formula & symmetry & case & theory & result \\
\hline
hexagonal Zr$_{3}$Ti$_{3}$SiAs$_{2}$ (10$\bar{1}$0) & P$\bar{6}$2m & 6.0 Å thin film & r2SCAN meta-GGA & workfunction 3.6 eV \\
tetragonal Hf$_{2}$Ge & I4/mcm & - & DFT-LDA & electronic DOS in a window of about ±0.4 eV centered on the Fermi energy 0.465 states/eV per atom \\